DFT results

At the DD-PBE0 on HSE06 geometries level, a defect pair of a Ga substitutional on Si and a C substitutional on O in alpha-quartz silica (space group P3_221, trigonal) (charge 0, spin 1/2, about C1 symmetry, nucleus: O with 1 Si at 1.60 Å and 1 Ga at 1.77 Å, 3.08 Å from the atom with the most spin) shows an isotropic hyperfine interaction with the oxygen-17 nucleus of -3.40 MHz, a ¹⁷O anisotropic HFCC A_aniso (A∥ = A_iso + 2A_aniso) of -1.58 MHz, a ¹⁷O quadrupole coupling constant of -4.64 MHz and a ∫(ρ↑ − ρ↓) dV over the atom's Voronoi cell of 0.008 electrons. At the r²SCAN on HSE06 geometries level, a Fe substitutional on Si in sinoite (disilicon dinitride oxide) (charge 0, spin 2, about C1 symmetry, nucleus: O with 1 Si at 1.62 Å and 1 Fe at 1.77 Å, 1.77 Å from the atom with the most spin) (remark: in a test radical the isotropic part was over 25% off the all-electron value) shows an isotropic hyperfine interaction with the oxygen-17 nucleus of -12.8 MHz and a ¹⁷O anisotropic HFCC A_aniso (A∥ = A_iso + 2A_aniso) of 3.61 MHz. According to HSE06, a defect pair of the O interstitial and the H interstitial in 4H-silicon carbide (4H polytype, charge 0, spin 1/2, about C1 symmetry, nucleus: O with 1 C at 1.41 Å and 2 Si at 1.73 to 1.87 Å, part of the defect, 1.87 Å from the atom with the most spin) (remark: this charge is never the stable one) has an isotropic hyperfine interaction with the oxygen-17 nucleus of -62.6 MHz, a ¹⁷O anisotropic HFCC A_aniso (A∥ = A_iso + 2A_aniso) of -0.36 MHz, a ¹⁷O quadrupole coupling constant of 9.63 MHz, a ηQ of 0.54, a ∫(ρ↑ − ρ↓) dV over the atom's Voronoi cell of 0.012 electrons and a Ns↑ − Ns↓ in the atom's PAW sphere of 0.006 electrons. At the r²SCAN on HSE06 geometries level, a vacancy of O next to a vacancy of Zn in wurtzite ZnO (space group P63mc) (charge +1, spin 1/2, about C1 symmetry, nucleus: O with 4 Zn at 1.95 to 1.98 Å, 3.02 Å from the atom with the most spin) (remark: in a test radical the isotropic part was over 25% off the all-electron value) shows an isotropic hyperfine interaction with the oxygen-17 nucleus of -4.98 MHz and a ¹⁷O anisotropic HFCC A_aniso (A∥ = A_iso + 2A_aniso) of -7.64 MHz. At the PBEsol on HSE06 geometries level, the Cu interstitial in α-alumina (charge 0, spin 1/2, about C1 symmetry, nucleus: O with 4 Al at 1.87 to 2.00 Å, 1.89 Å from the atom with the most spin) (remark: this charge is never the stable one) shows an isotropic hyperfine interaction with the oxygen-17 nucleus of -33.8 MHz, a ¹⁷O anisotropic HFCC A_aniso (A∥ = A_iso + 2A_aniso) of -1.61 MHz, a ¹⁷O quadrupole coupling constant of 2.60 MHz and a ∫(ρ↑ − ρ↓) dV over the atom's Voronoi cell of 0.014 electrons. At the r²SCAN on HSE06 geometries level, a defect pair of a F substitutional on O and an Al substitutional on Hf in m-hafnium oxide (charge +1, spin 1/2, on the O site with 3 Hf at a mean 2.08 Å, about C1 symmetry, nucleus: O with 1 Al at 1.94 Å and 3 Hf at 2.23 to 2.67 Å, 2.4 Å from the atom with the most spin) (remark: a lower, rearranged state exists; in a test radical the isotropic part was over 25% off the all-electron value) shows an isotropic hyperfine interaction with the oxygen-17 nucleus of -37.7 MHz and a ¹⁷O anisotropic HFCC A_aniso (A∥ = A_iso + 2A_aniso) of -30.8 MHz. At the PBEsol on HSE06 geometries level, an O vacancy in zircon-type hafnium silicate (charge +1, spin 1/2, about Cs symmetry, nucleus: O with 1 Si at 1.63 Å and 2 Hf at 2.14 to 2.22 Å, 3.47 Å from the atom with the most spin, mean of 2 alike) (remark: this charge is never the stable one) shows an isotropic hyperfine interaction with the oxygen-17 nucleus of -5.21 MHz, a ¹⁷O anisotropic HFCC A_aniso (A∥ = A_iso + 2A_aniso) of -2.60 MHz, a ¹⁷O quadrupole coupling constant of -2.25 MHz and a ∫(ρ↑ − ρ↓) dV over the atom's Voronoi cell of 0.028 electrons. According to DD-PBE0 on HSE06 geometries, a defect pair of a Ga vacancy and a Sn substitutional on In in IGZO (space group P2/m, monoclinic) (Ga and Zn ordered in rows, charge -1, spin 1/2, on the In site with 6 O at a mean 2.19 Å, about C1 symmetry, nucleus: O with 2 Zn at 1.97 to 1.98 Å and 1 Ga at 2.14 Å, with the most spin) has an isotropic hyperfine interaction with the oxygen-17 nucleus of -50.0 MHz, a ¹⁷O anisotropic HFCC A_aniso (A∥ = A_iso + 2A_aniso) of -129 MHz, a ¹⁷O quadrupole coupling constant of -14.4 MHz and a ∫(ρ↑ − ρ↓) dV over the atom's Voronoi cell of 0.882 electrons. At the r²SCAN on HSE06 geometries level, a Ti vacancy in rutile titanium dioxide (charge -3, spin 1/2, about C1 symmetry, nucleus: O with 3 Ti at 1.94 to 2.00 Å, 2.45 Å from the atom with the most spin) (remark: this charge is never the stable one; in a test radical the isotropic part was over 25% off the all-electron value) shows an isotropic hyperfine interaction with the oxygen-17 nucleus of -29.0 MHz and a ¹⁷O anisotropic HFCC A_aniso (A∥ = A_iso + 2A_aniso) of -21.9 MHz. According to r²SCAN on HSE06 geometries, Cu on Hf's site in HfZrO4 (space group Pc) (polar orthorhombic phase, Hf and Zr in alternate (001) planes, charge +2, spin 3/2, about C1 symmetry, nucleus: O with 2 Hf at 2.08 to 2.16 Å, 1 Zr at 2.24 Å and 1 O at 2.31 Å, 5.03 Å from the atom with the most spin) (remark: a lower, rearranged state exists; in a test radical the isotropic part was over 25% off the all-electron value) has an isotropic hyperfine interaction with the oxygen-17 nucleus of -20.2 MHz and a ¹⁷O anisotropic HFCC A_aniso (A∥ = A_iso + 2A_aniso) of -15.5 MHz. According to r²SCAN on HSE06 geometries, a defect pair of a N substitutional on O and a Ge substitutional on In in cubic indium oxide (charge +3, spin 1/2, on the In site with 6 O at a mean 2.19 Å, about C1 symmetry, nucleus: O with 1 Ge at 1.93 Å and 3 In at 2.19 to 2.28 Å, 2.87 Å from the atom with the most spin) (remark: in a test radical the isotropic part was over 25% off the all-electron value) has an isotropic hyperfine interaction with the oxygen-17 nucleus of -7.30 MHz and a ¹⁷O anisotropic HFCC A_aniso (A∥ = A_iso + 2A_aniso) of -3.62 MHz. According to PBEsol on HSE06 geometries, N on O's site next to a vacancy of O in rutile SnO2 (space group P42/mnm) (charge +2, spin 1/2, about C2v symmetry, nucleus: O with 3 Sn at 2.04 to 2.07 Å, 3.45 Å from the atom with the most spin, mean of 2 alike) has an isotropic hyperfine interaction with the oxygen-17 nucleus of 0.65 MHz, a ¹⁷O anisotropic HFCC A_aniso (A∥ = A_iso + 2A_aniso) of -0.59 MHz, a ¹⁷O quadrupole coupling constant of 6.44 MHz and a ∫(ρ↑ − ρ↓) dV over the atom's Voronoi cell of 0.002 electrons. At the HSE06 level, a defect pair of an O substitutional on N and a Mg substitutional on Si in β-silicon nitride (charge 0, spin 1/2, on the N site with 3 Si at a mean 1.74 Å, about C1 symmetry, nucleus: O with 2 Si at 1.68 to 1.70 Å and 1 Mg at 1.96 Å, part of the defect, 3.2 Å from the atom with the most spin) shows an isotropic hyperfine interaction with the oxygen-17 nucleus of 1.57 MHz, a ¹⁷O anisotropic HFCC A_aniso (A∥ = A_iso + 2A_aniso) of -0.23 MHz, a ¹⁷O quadrupole coupling constant of -5.32 MHz, a ηQ of 0.51 and a ∫(ρ↑ − ρ↓) dV over the atom's Voronoi cell of -0.001 electrons. According to r²SCAN on HSE06 geometries, a Zr interstitial in monoclinic zirconia (space group P2_1/c, monoclinic) (charge +3, spin 1/2, about C1 symmetry, nucleus: O with 4 Zr at 2.05 to 2.25 Å, 2.05 Å from the atom with the most spin) (remark: in a test radical the isotropic part was over 25% off the all-electron value) has an isotropic hyperfine interaction with the oxygen-17 nucleus of -2.56 MHz and a ¹⁷O anisotropic HFCC A_aniso (A∥ = A_iso + 2A_aniso) of -3.71 MHz.